First-principles data

Q: What does r²SCAN+rVV10 give for a Cu2AuGaTe4(1 0 2) slab [I-42m, tetragonal] (terminated by Cu2AuGaTe4 over Cu2AuGaTe4)?
A: The mean tensile surface stress (τ11 + τ22)/2 is 0.6 N/m.

Q: What does r²SCAN+rVV10 give for a BaBi3(1 1 0) slab [Pm-3m, cubic] (terminated by half a plane of Bi over BaBi)?
A: The mean tensile surface stress (τ11 + τ22)/2 is 0.1 N/m.